crystal  system  theory  remark  equilibrium charge state over the entire bandgap of amorphous Si₃N₄ [e]
Si dangling bond (backed by three N) with added H near the interface of SiO2 on Si3N4 (model 2)  at a depth of 2.4 Å in amorphous Si₃N₄ from interface 2  r2SCAN  one site in one model; shallow levels aren't counted; a lower structure may be missing  0.00